DFT results

Q: What does HSE06 on r2SCAN geometries give for a Zn atom (bonded to 4 O at 1.94 to 2.06 Å) in amorphous In-Ga-Zn oxide (In:Ga:Zn = 1:3:6) (defect-free, quenched sample 1) (remark: such values missed their lab check; a learned potential made the glass)?
A: The C_Q(⁶⁷Zn) is -19.6 MHz.

Q: What does rev-vdW-DF2 give for CCHCHC(C)CHC(ads) → CCHCHCCHC(ads) + C(ads) on Ir(111) (remark: the saddle is mainly another motion than the bond's breaking)?
A: The C···C distance in the TS, breaking bond is 2.71 Å, the absolute value of the transition-state imaginary frequency, frozen slab is 120 cm^-1, the net Bader charge of the adsorbate at the transition state is -1.18 e and the ΔZPE‡ (forward) is -0.06 eV.

Q: What does HSE06 (relaxed in HSE06) + transition-state theory with r2SCAN prefactors give for H_i in a-In-Ga-Zn-O (In:Ga:Zn = 4:1:1) (174-atom sample no. 3) (remark: a learned potential made the glass; the activation energy is too high, to judge by measurements)?
A: The E_a(D) of the defect (q = +1, 100–400 °C) is 1.32 eV and the log10 D_0 (cm²/s), q = +1, 100–400 °C is -1.3.

Q: What does RPBE-D3//r2SCAN+rVV10 give for H₂S/a-InGaZnO₄ with 6.9 surface OH groups per nm² (coverage 0.86 per nm², intact) (remark: not checked against measurements; one small patch, and a learned potential made the glass; the surface is metastable, as it has a lower form; at best metastable, as a reacted form is lower in r2SCAN+rVV10)?
A: The E_ads (negative for stable adsorption) is -0.48 eV.

Task: estimate the harmonic transition-state theory on optB88-vdW//rev-vdW-DF2 result for the reaction SiH2Cl2* → SiHCl2* + H* on Si/Ti-terminated Ti5Si3(0001) (remark: the same calculation in rev-vdW-DF2 missed its lab check on barriers; the program warned about an electronic state; the saddle has no imaginary mode on a rigid slab; it probably has a faster way to split).
Answer: log10 of the forward rate coefficient in s⁻¹ at 200 °C 8.9, log10 of the forward rate coefficient in s⁻¹ at 300 °C 9.6, log10 of the forward rate coefficient in s⁻¹ at 400 °C 10.1 and log10 of the reverse rate constant in s⁻¹ at 300 °C, per site at unit coverages -1.0

Task: estimate the r2SCAN + Boltzmann transport result for orthorhombic V₃B₄ in Immm, No. 71 (remark: this method missed its lab check).
Answer: phonon-limited electron mean free path at 295 K along the a axis, calculated as ρλ divided by the phonon-limited resistivity 9.38 nm, electron mean free path in the b direction at 295 K, as the ρλ product over the electron-phonon resistivity 8.95 nm, electron mean free path λ along c at 295 K, from the ρλ product and the phonon-limited resistivity 9.86 nm, a-axis electron mean free path at 295 K (current-weighted average) 10.0 nm, current-weighted average electronic mean free path in the b direction at 295 K 9.72 nm and current-weighted average electronic mean free path in the c direction at 295 K 10.6 nm

Q: What does transition-state theory on CCSD(T)//PBE0-D3(BJ) give for the gas-phase reaction Zr(MeCp)2Me(OMe) + HF → Zr(MeCp)2F(OMe) + CH4 (remark: not checked against measurements; the reactants first form a complex; the barrier from the reactants' complex may be much higher)?
A: The log10 of the pseudo-first-order rate coefficient (s⁻¹) at 200 °C under 100 Pa of the co-reactant is 1.1, the log10 of the pseudo-first-order rate coefficient (s⁻¹) at 300 °C under 100 Pa of the co-reactant is 1.3 and the log10 of the pseudo-first-order rate coefficient (s⁻¹) at 400 °C under 100 Pa of the co-reactant is 1.5.

Task: estimate the RPBE//rev-vdW-DF2 result for β-brass (CuZn) (remark: not checked against measurements; has imaginary modes).
Answer: harmonic formation enthalpy at 298 K -0.085 eV/atom

Task: estimate the DFT-r2SCAN result for a Si dangling bond with back-bonds to two Si and one O near the interface between SiO₂ and Si₀.₇₅Ge₀.₂₅(001) pseudomorphic to Si (0.7 Å into the Si0.75Ge0.25 from interface 2, total charge 0, reaction: Si-H + HF → Si-F + H2) (remark: one path at one site in one model; an end point may not be fully relaxed; not checked against measurements).
Answer: energy barrier from the initial state to the transition state 1.23 eV

Task: estimate the rev-vdW-DF2 result for CoCl₂* + Si(CH₃)₃* → CoCl* + SiCl(CH₃)₃* on Co(0001) (remark: the saddle is only one stage's, and another may be higher; DFT didn't follow the whole path).
Answer: length of the breaking Co-Cl bond in the transition state 2.22 Å, r(Cl···Si) of the newly forming bond in the transition structure 2.67 Å, absolute value of the transition-state imaginary frequency, frozen slab 129 cm^-1, net Bader charge of the adsorbate at the transition state -0.29 e and ΔZPE‡ (forward) 0.00 eV

Task: estimate the HSE06 on r2SCAN+rVV10 geometries result for 2H-MoS₂:P (P63/mmc, [P] = 7.7×10²⁰ cm⁻³, 2.08% of S sites) (bulk layered crystal, periodic array of neutral dopants, at the undoped r2SCAN+rVV10 lattice, no spin-orbit coupling) (remark: this method missed its lab check).
Answer: m*_opt (holes) 0.806 m_e and plasma energy E_p without background dielectric screening 1.15 eV

Task: estimate the PBE0-D3(BJ)//ωB97X-D3(BJ) result for the electron-induced heterolytic cleavage SnCl₂(C₂H₄) → SnCl(C₂H₄)⁺ + Cl⁻ in the gas phase (remark: not checked against measurements).
Answer: thermodynamic threshold (T = 0 K) 6.97 eV

Task: estimate the RPBE//rev-vdW-DF2 result for SiO* on Rh(211) (remark: the same calculation in rev-vdW-DF2 missed its lab check).
Answer: adsorption energy (negative values indicate binding) -3.28 eV and formation energy relative to H₂O(g), SiH₄(g) and H₂(g) -1.92 eV

Q: What does r2SCAN+rVV10 give for an unsupported 4-cation-layer (001) slab cleaved from ferroelectric o-Hf₀.₅Zr₀.₅O₂ (Pca21) (polar axis c, Hf and Zr in alternate planes, with 2 H2O taken up on each face per 26 Å² cell, faces named by its polarization as cut) (remark: not checked against measurements; the film left that phase as it relaxed, and what it became depends on the search; sensitive to the arrangement of H; the k-mesh can miss a band edge)?
A: The ionization energy (IE) of the surface toward which the polarization points is 5.08 eV, the ionization potential (IP) of the negative polar face is 5.07 eV, the EA of the positively polarized surface is 0.65 eV, the P− surface electron affinity is 0.65 eV and the theoretical band-gap energy (counting any surface states) is 4.43 eV.

Q: What does transition-state theory on optB88-vdW//r2SCAN+rVV10 give for MoO2Cl2 adsorbed on a full inhibitor layer of butanoic acid (bound by nPrCOOH + OH* → C4H7O2* + H2O; 4.5 per nm²) on amorphous Al2O3 with 7.2 OH per nm² (1.11 nm² cell) (remark: not checked against measurements; one patch of a glass that a learned potential made; the slab has a lower form; with estimated vibrations)?
A: The common logarithm of k_des in s⁻¹ for the molecularly adsorbed species leaving intact at 250 °C is 12.0 and the common logarithm of k_des in s⁻¹ for the molecularly adsorbed species leaving intact at 400 °C is 13.0.

Q: What does DFT-r2SCAN give for a free-standing 1.12 nm thick (111) film of cubic ruthenium aluminide in Pm3̄m, No. 221 (13 atomic layers, both faces Al-terminated, with 6.5 N atoms/nm² adsorbed in an ordered layer on the top face, 300 K, current along [10-1]) (remark: not checked against measurements; the adsorbed layer is unstable against desorbing as molecules)?
A: The width-normalized ballistic conductance is 9.13 G₀/nm, the specific ballistic conductance G_b/A is 0.632 ×10¹⁵ S/m², the area-normalized ballistic conductance relative to bulk is 0.464, the bulk-normalized conductivity (CRTA, same τ as bulk) is 0.203 and the ballistic conductance ratio G/G_clean (same crystallographic direction) is 0.848.

Task: estimate the PBE0-D3(BJ)//ωB97X-D3(BJ) result for the gas-phase dissociative ionization e⁻ + Ir(CO)(CNMe) → Ir(CNMe) + CO⁺ + 2 e⁻ (CNMe: methyl isocyanide) (remark: not checked against measurements).
Answer: thermodynamic threshold (T = 0 K) 16.42 eV

Task: estimate the optB86b-vdW on r2SCAN geometries result for substitutional silicon on the nitrogen site (SiN) in cubic titanium nitride in Fm3̄m, No. 225 (remark: not checked against measurements).
Answer: dissolution energy of Si with bulk Si and N₂ as reference states 6.78 eV

Task: estimate the PBEsol + defect scattering theory result for substitutional titanium on the silicon site (TiSi) in hexagonal niobium disilicide in P6₂22, No. 180 (remark: not checked against measurements).
Answer: direction-averaged residual resistivity per atomic percent in the dilute limit 43.0 μΩ cm per at.%

Task: estimate the DD-PBE0 on HSE06 geometries result for a carbon–carbon defect pair (CO–CO) in alpha-quartz silica (charge -1, spin 1/2, about C1 symmetry, nucleus: C with 1 C at 1.48 Å and 2 Si at 1.80 to 1.82 Å, part of the defect, 1.48 Å from the atom with the most spin).
Answer: ¹³C isotropic hyperfine parameter a_iso 32.3 MHz, b(¹³C) (where A∥ = a + 2b) 33.6 MHz and spin density integrated over the atom's Voronoi cell 0.375 electrons

Task: estimate the rev-vdW-DF2 result for SiH₃N(C(CH₃)(NCH(CH₃)₂))(CH(CH₃)₂) on the Co/Si-terminated CoSi₂(110) surface (remark: some starts fell apart, so it may be short-lived).
Answer: d_max(C-C) within the adsorbate 1.53 Å, longest C-N bond length in the adsorbate 1.49 Å, C-H bond length of the adsorbed species 1.16 Å, N-Si bond length of the adsorbed species 1.76 Å and longest Si-H bond length in the adsorbate 1.50 Å

Q: What does transition-state theory on r2SCAN+rVV10 give for a single Rh adatom at a densely packed step edge of Mo(110) (remark: this method missed its lab check on barriers; the slab's magnetism may be an artefact; the prefactor is assumed, and may be tenfold off)?
A: The exchange rate per path for step descent at 25 °C is 7.3e-06 s⁻¹, the exchange rate per path for step descent at 100 °C is 0.023 s⁻¹, the exchange rate per path for step descent at 250 °C is 220 s⁻¹ and the exchange rate per path for step descent at 400 °C is 35000 s⁻¹.

Task: estimate the RPBE//r2SCAN+rVV10 result for the reaction Co* + Cl* + HBr(g) → CoBr* + HCl(g) at a top Co atom (originally bonded to 5 Cl) on (101̄4) surface of CoCl₂ (1.49 nm² cell) (remark: not checked against measurements).
Answer: ΔE_rxn for the ligand-uptake step -0.06 eV

Q: What does ωB97M-V//r2SCAN+rVV10 give for the reaction N-H* + GeH4 → N-GeH3* + H2 on amorphous Si₃N₄ with surface densities of 4.3 NH₂ and 4.3 NH per nm² (1.16 nm² cell) (remark: not checked against measurements; its edge-sharing tetrahedra may be unusually reactive; one patch of a glass that a learned potential made; the slab has a lower form)?
A: The ΔE_r for forming the adsorbed products from the non-interacting reactants is -0.13 eV, the energy of the separated products relative to the separated reactants is 0.00 eV and the gaseous product desorption energy is 0.13 eV.